First-principles data

Task: estimate the DFT (r2SCAN) result for Sr2Ni4SiGe3 (Amm2).
Answer: formation energy per atom -0.54 eV atom⁻¹

Task: estimate the r²SCAN+D3(BJ) result for HfSiS4 (I4_1/amd).
Answer: formation energy per atom -1.25 eV atom⁻¹

Task: estimate the DFT (LDA) result for Rb2K2Ag2AsP (Pm).
Answer: formation energy per atom -0.38 eV atom⁻¹

Q: What does DFT (r2SCAN) give for MgZn3SeTe2S (Pm)?
A: The formation energy per atom is -0.79 eV atom⁻¹.